We ran hybrid DFT (HSE06) on YSn$_2$IF$_6$ (space group R-3m) and found that its calculated direct band gap is 3.48 eV, its ρ$_{calc}$ is 3.90 g/cm³ and its energy relative to the most stable decomposition products is 10 meV atom⁻¹.
We ran DFT-PBE on Lu3AlO (space group Pm-3m) and found that its ρ$_{calc}$ is 9.63 g/cm³, its energy relative to the most stable decomposition products is 93 meV atom⁻¹, its atomisation energy per atom is 5.07 eV atom⁻¹ and its N(E$_F$) is 0.69 per eV per atom.
When cesium strontium bromide (space group P4/mbm) is calculated with hybrid DFT (HSE06), the calculated direct band gap is 5.60 eV, the ρ$_{calc}$ is 3.66 g/cm³ and the energy relative to the most stable decomposition products is -7 meV atom⁻¹.
We ran DFT-PBE on BaNi$_2$Si$_2$ (space group Cmcm) and found that its formation enthalpy is -0.57 eV atom⁻¹.